Simulation summary

Task: estimate the r2SCAN result for GaIrYLa in #38.
Answer: CIELAB lightness L* 77, a* coordinate in CIELAB color space 1, b* coordinate in CIELAB colour space 1 and CIE 1976 a,b chroma 2